PET-OMat-S (machine-learned potential) gives Ag1 Cu3 Ti4 Zr4 in Cm, no. 8 a volume of 17.9 Å^3/atom.